According to r²SCAN+rVV10, HBr on the GaN(0001) surface with three F atoms per four top-layer Ga (coverage 0.95 per nm², reacted: split into Br (on Ga) and H (on F), 1 Br-H bond opened) (remark: the slab has an unscreened polarization field) has a shortest bond from adsorbate Br to surface Ga of 2.57 Å and a shortest bond from adsorbate H to surface F of 1.05 Å.